DFT results

We ran r2SCAN on r2SCAN+rVV10 geometries on the reaction Si-C + HBr → Si-Br + H-C of one molecule with one Si-C bond in a-SiC:H with 42 at.% H (modeled as Si40C44H60) (site picked for a low product: 1.89 Å bond, attacked Si coordinated by 4 C, leaving C coordinated by 1 H and 3 Si at 84°, 113°, 116° to the bond) (remark: barely checked against measurements; the glass is a bond-switching model; probably about 0.2 eV too low, to judge by coupled cluster on molecules) and found that its transition-state energy (relative to the free gas and the empty glass) is 1.98 eV and its activation barrier (from the molecule's lowest state beside the bond) is 1.34 eV. When the band of the O-H stretch of hydrogen-bonded OH bonded to Si (one mode per cell) at the reacting site before the step O-HfCl3* + glycol → O-HfCl2(OCH2CH2OH)* + HCl (earlier: HfCl4 binds at O-H and loses Cl as HCl) on α-cristobalite SiO2(101) slab bearing 4.9 single silanols (≡Si-OH) per square nanometer of surface (in-plane cell area of 1.6 nm²) is calculated with DFT-PBEsol (remark: not checked against measurements), the infrared intensity (per cell, field normal to the surface) is 130 km/mol. We ran B3LYP-D4/C-PCM with no outer waters on aqueous [WCl(OH)5]²⁻ (octahedral, triplet) and found that its highest harmonic wavenumber is 3786 cm-1. When Cl in fcc Cu: grain-boundary diffusion, Σ9 (114)[1-10] symmetric tilt is calculated with DFT-r2SCAN (remark: this method missed its lab check), the segregation energy from its most stable site in bulk Cu (negative if bound) is -0.56 eV. When zinc-blende-type AlN alloyed with Li and P at cation fractions of 4.17% and 4.17%, respectively (cell and ions relaxed to zero stress, single Al44Li2P2N48 SQS cell) is calculated with DFT-r2SCAN (remark: not checked against measurements), the lattice constant a is 4.364 Å. When SiH3SiHSiH3 adsorbed on silicon-terminated CoSi2(111) with a precoverage of 4.0 cyclopentadienyl per nm² (in-plane cell area 1.49 nm²) is calculated with optB88-vdW//rev-vdW-DF2 (remark: the same calculation in rev-vdW-DF2 missed its lab check on clean surfaces; a bond is so stretched that an adsorbate may be little more than its pieces; the layer rearranges into a higher form than its reference, and a lower one may exist; an adsorbed state may be short-lived; the layer has a lower arrangement that the search missed; the clean surface was searched harder than the layer; the clean surface's cell may differ in width), the change in adsorption energy from the clean surface (positive if weaker) is 1.07 eV. When atomic copper adsorbed on the (100) surface of TiN [Fm-3m, no. 225] (surface: vicinal (501), unreconstructed, step direction: [010], terrace width: 10.5 Å, coverage: 1 Cu per 8.4 Å of step, site: terrace center, Ti neighbors: 2 (terrace)) is calculated with DFT-PBEsol (remark: converged only to about 0.04 eV), the change in the work function from the clean surface's is 0.59 eV. When Sb_Ga in Ga3AlP4 [P-43m, no. 215] (ordered compound, μi set to the pure elements) is calculated with r2SCAN with HSE06 band edges (remark: not checked against measurements), the formation energy with Fermi level in mid gap is 2.98 eV and the most stable charge with Fermi level in mid gap is 1 e. When a-In-Mg-O (In:Mg = 5:1) containing an H_i defect (145-atom model no. 4) is calculated with HISS (remark: a learned potential made the glass; not checked against measurements), the transition level below conduction band (+1/-1, between each charge's most stable site, counting only the hydride at -1) is -0.90 eV and the transition level below conduction band (+1/-1, between each charge's most stable site) is -0.51 eV. We ran DFT-r2SCAN on an O atom (bonded to 2 In and 1 Zn; 3.16 Å from the defect) at interstitial H (charge -1; as H on metal; nearest metals Ga at 1.8 Å, In at 2.1 Å, Ga at 2.5 Å, Zn at 2.6 Å and Ga at 2.6 Å) in amorphous 1:3:2 indium-gallium-zinc oxide (remark: not checked against measurements; a learned potential made the glass; usually not the lowest form at this charge; without the cell's charged background, about 0.2 eV higher per unit of positive charge; with the core hole its sign may differ) and found that its initial-state O 1s binding-energy shift (relative to its element's mean in the defect-free film) is -0.43 eV and its initial-state O 1s binding-energy shift (relative to the same atom without the defect) is -0.20 eV. When the F_O-C_O associate in sapphire (Al2O3) (charge +1, spin 1, about C1 symmetry, nucleus: C with 4 Al at 1.93 to 2.10 Å, part of the defect and with the most spin) is calculated with DD-PBE0 on HSE06 geometries (remark: the ground state is unsure), the isotropic ¹³C hyperfine coupling a is 20.9 MHz, the axial ¹³C hyperfine coupling b (A∥ = a + 2b) is -34.8 MHz and the net spin on the atom (in its Voronoi cell) is 1.440 electrons. We ran HSE06 on r2SCAN geometries on an O atom (bonded to 1 In and 2 Ga; 3.70 Å from the defect) at interstitial H (charge +1; as a hydroxyl; nearest metals Ga at 2.5 Å, In at 2.6 Å, In at 2.9 Å, Ga at 3.1 Å and Ga at 3.2 Å) in amorphous In-Ga oxide (In:Ga = 1:1) (remark: such values missed their lab check; a learned potential made the glass) and found that its quadrupole coupling C_Q of ¹⁷O is -6.20 MHz. We ran ωB97M-V//r2SCAN+rVV10 on SiH2(NHtBu)2 adsorbed on chlorinated rutile TiO2(110), with 2.6 terminal Cl and 2.6 bridging Cl per nm² (not dissociated, surface concentration 0.44E14 cm-2) (remark: not checked against measurements; depends on the slab's thickness; at best metastable, as a reacted form is lower in r2SCAN+rVV10; a bond of the surface opens) and found that its adsorption energy (negative if bound) is -1.46 eV. We ran ωB97M-V/SMD//B3LYP-D4 on the first intermediate in the aqueous cleavage of the Ge-O bond of Ge(OH)3-OSiH3 (a cluster model of SiGe's oxide) by OH⁻ (4 further explicit waters, etchant at 1 mol/L, associative path; at this point: adduct) and found that its Ge-O Wiberg bond order (bond to the leaving group) is 0.61, its intrinsic atomic orbital charge on the central Ge is 1.71 e and its intrinsic atomic orbital charge on the leaving O is -1.01 e. When the gas-phase formation of AlHI2 and CH4 from AlH(CH3)I and HI by protonolysis is calculated with PBE0-D3(BJ)//ωB97X-D3(BJ), the reaction enthalpy at 298 K is -143.1 kJ/mol. When the band of the Si-C stretch of CH3 bonded to Si (mixed with the wag of SiH2 bonded to C and Ge; one mode per cell) at the reacting site after the step SiH3CH3(g) → SiH2CH3* + H* (at neighbouring atoms of two dimers in one row (bare Ge and bare Ge)) on (2×1) reconstruction of clean Si(001) (in-plane cell area of 2.4 nm²) is calculated with r2SCAN+rVV10 (remark: not checked against measurements; the product may have lower forms), the infrared intensity (per cell, field normal to the surface) is 5.7 km/mol. We ran DD-PBE0 on HSE06 geometries on Au_Ga in 3C-GaP (charge +1, spin 3/2, about Td symmetry, nucleus: Ga with 4 P at 2.36 Å, 6.67 Å from the atom with the most spin, mean of 12 alike) (remark: the ground state is unsure) and found that its net spin on the atom (in its Voronoi cell) is -0.001 electrons. When a single He atom inserted into amorphous Ti35Si22N43 (in one cell, at the most stable site, with nearby atoms N 2.35, Ti 2.42, N 2.45, N 2.46, Si 2.57, N 2.61, Ti 3.02, Ti 3.07 Å away, without zero-point energy) is calculated with PBEsol on rescaled r2SCAN geometries (remark: not checked against measurements; the glass itself settled at a site, which makes this unsure; a most stable site has a host atom moved to another place, and a lower one may have been missed; a learned potential made the glass), the solution energy at the most stable site (per atom, from He gas) is 0.52 eV. We ran PBEsol ΔSCF on r2SCAN+rVV10 geometries on a C atom (bonded to 3 H and N; one of 2 alike) of intact adsorbed SiMe3(NMe2) on fluorinated monoclinic HfO2(001), with 7.6 bridging F per nm² (coverage 0.95 per nm²) (remark: not checked against measurements; one of several forms of this termination; the surface is metastable, as it has a lower form) and found that its core-level C 1s binding-energy shift (relative to C bonded to 3 H and N in gaseous SiMe3(NMe2)) is -0.29 eV. We ran DFT (LDA) on the perovskite phase of KTaO3 (pseudomorphic (111) layer, biaxial strain ε∥ = +2%, sp. gr. Cm) (remark: not checked against measurements) and found that its calculated band gap is 1.95 eV. When a Zn atom (bonded to 4 O; 3.85 Å from the defect) at interstitial H (charge -1; as H on metal; nearest metals Ga at 1.6 Å, In at 2.1 Å, In at 2.9 Å, Zn at 3.4 Å and Ga at 3.7 Å) in amorphous 2:1:3 indium-gallium-zinc oxide is calculated with DFT-r2SCAN (remark: not checked against measurements; a learned potential made the glass; usually not the lowest form at this charge; includes a lasting rearrangement of the glass; without the cell's charged background, about 0.2 eV higher per unit of positive charge; with the core hole its sign may differ), the initial-state Zn 1s binding-energy shift (relative to its element's mean in the defect-free film) is -0.43 eV and the initial-state Zn 1s binding-energy shift (relative to the same atom without the defect) is -0.14 eV. When the B primary knock-on atom (PKA) in BN (hexagonal BN structure, atom with 3 N neighbours, 192 atoms at 0 K, lattice from r2SCAN+rVV10, recoil direction [0.82 0.18 -1 0.92] (69° from a bond), passing 0.7 Å from the B atom 4.3 Å along the path, one run with a 35.7 eV recoil) is calculated with r2SCAN molecular dynamics, the number of vacant B sites left is 1, the number of vacant N sites left is 0.00, the number of atoms left out of place (interstitial, shifted or on another element's site) is 2, the number of atoms that took a like atom's site is 0.00 and the final distance of the struck atom from its site is 5.5 Å. When the Y_Ge-F_O associate in hexagonal GeO2 (charge -1, spin 1/2, about C1 symmetry, nucleus: O with 2 Ge at 1.74 to 1.77 Å, 3.41 Å from the atom with the most spin) is calculated with DFT-HSE06 (remark: this charge is never the stable one), the principal ¹⁷O hyperfine value (smallest in size) is -12.3 MHz, the principal ¹⁷O hyperfine value (middle in size) is -12.3 MHz, the principal ¹⁷O hyperfine value (largest in size) is -15.0 MHz and the core-polarization part of the isotropic ¹⁷O hyperfine coupling is 0.32 MHz. We ran optB88-vdW on rev-vdW-DF2 geometries on an ordered monolayer of the phosphonic acid C18H39O3P (R-PO(OH)2 → RPO3H* + ½ H2, R = octadecyl) on clean Ni(111) (Γ = 3.21 molecules nm⁻², 1/cell) (remark: not checked against measurements; uncertain by about 0.2 μB) and found that its change in the ferromagnetic slab's spin moment on coating is 0.3 μB per molecule. When wurtzite CdSe (P63mc) with I on 2.78% of the Se sites (4.9×10²⁰ cm⁻³) (periodic array of neutral dopants, at the undoped r2SCAN+rVV10 lattice, no spin-orbit coupling) is calculated with LAK on r2SCAN geometries (remark: the same calculation in HSE06 missed its lab check), the Fermi level above the valence band edge is 2.488 eV, the rise of the absorption edge is 1.162 eV, the optical effective mass of the electrons is 0.339 m_e and the unscreened plasma energy is 1.41 eV. We ran optB88-vdW//rev-vdW-DF2 on dissociation of adsorbed CH3NH into adsorbed CH3 and NH on the Al-terminated (110) surface of D0₂₃ ZrAl3 (remark: the same calculation in rev-vdW-DF2 missed its lab check) and found that its activation barrier from the adsorbed reactant is 2.05 eV. We ran DFT-r2SCAN on the O atom (of those within 4 Å) whose 1s level changes most at an O vacancy holding two H (charge 0) in amorphous In-Ga-Zn oxide (In:Ga:Zn = 1:2:1) (remark: such values missed their lab check; a learned potential made the glass; some sites include a lasting rearrangement of the glass) and found that its size of the quadrupole coupling C_Q of ¹⁷O (mean over 8 sites) is 4.04 MHz, its size of the quadrupole coupling C_Q of ¹⁷O (lowest of 8 sites) is 1.95 MHz, its size of the quadrupole coupling C_Q of ¹⁷O (highest of 8 sites) is 5.90 MHz and its scatter (1σ) of the size of the quadrupole coupling C_Q of ¹⁷O (over 8 sites) is 1.50 MHz. When the Si_Hf-B_Si associate in zircon-type HfSiO4 (global-minimum configuration found for each charge state) is calculated with DFT-r2SCAN (remark: not checked against measurements), the relaxation volume (charge -2, Fermi level at the valence band top) is -2.8 Å³ and the relaxation volume (charge -2, Fermi level at the conduction band bottom) is -10.7 Å³. We ran DFT-r2SCAN on the C_i-B_C associate in diamond (C) (global-minimum configuration found for each charge state) and found that its transition level above valence band (+1/0) is 0.63 eV, its pressure coefficient of the transition level's height above the valence band (+1/0) is 3 meV/GPa and its pressure coefficient of the transition level's depth below the conduction band (+1/0) is 2 meV/GPa. When the aqueous cleavage of the Si-O bond of Si(C(CH3)3)(OH)2-OSiH3 (a cluster model of a low-k film or a silane's monolayer) by acid hydrolysis with H3O⁺ (3 additional explicit water molecules, 1 M etchant, associative mechanism) is calculated with PBE0-D3(BJ)/SMD//B3LYP-D4 (remark: this method missed its lab check; probably too high, as the hydronium must stay beside the bond), the Gibbs energy barrier at 25 °C (largest rise from the reactants or any minimum reached first) is 105.2 kJ/mol and the log10 of the Eyring rate per bond in s⁻¹ (25 °C, 1 mol/L of etchant) is -5.6. When gas-phase protolytic ligand exchange between SnCl4 and CH3C(O)OH forming Sn(CH3C(O)O)Cl3 and HCl is calculated with ωB97X-D3(BJ), the Sn-O distance (new bond in the first product) is 2.08 Å, the Sn-O Mayer bond order (new bond in the first product) is 1.07, the Hirshfeld charge on the Sn in the first product is 0.60 e, the H-Cl distance (new bond in the second product) is 1.28 Å and the H-Cl Mayer bond order (new bond in the second product) is 0.99. When an O atom (neighbours Ga at 1.77 Å (which has 4 O), Zn at 1.92 Å (4 O), Zn at 2.11 Å (4 O); 2.22 Å from the defect) at an O vacancy holding one H (charge +1; as H on metal; the missing O was bonded to 2 Ga and 2 Zn; nearest metals Zn at 1.8 Å, Ga at 1.9 Å, Ga at 2.4 Å, Zn at 2.4 Å and Ga at 3.5 Å) in amorphous 1:3:6 indium-gallium-zinc oxide is calculated with r2SCAN ΔSCF (remark: not checked against measurements; a learned potential made the glass; without the cell's charged background, about 0.2 eV higher per unit of positive charge), the core-level O 1s binding-energy shift (relative to its element's mean in the defect-free film) is 0.11 eV.